According to Kwant, on bands from HSE06 with spin-orbit coupling, Mg₄HgS₅ [R3m] has a peak forward tunnelling current of -2.7 log₁₀ of A/cm², a tunnelling resistance at zero bias of 0.7 log₁₀ of Ω cm² and a tunnelling current at a reverse bias of 0.3 V of 0.64 log₁₀ of A/cm².